We ran r2SCAN on r2SCAN+rVV10 geometries on a surface Ru atom (bonded to 9 Ru, and to O of the adsorbate; 1.2 Å below the adsorbate-free surface's top heavy atom) beside intact adsorbed CF3COOH on Ru(0001), with a quarter layer of O in hcp hollows (2×2) (coverage 0.99 per nm²) and found that its Q_Bader of Ru (ground state) is 0.17 e and its Bader charge on Ru in the core-hole state, including the charge of the hole is -0.13 e.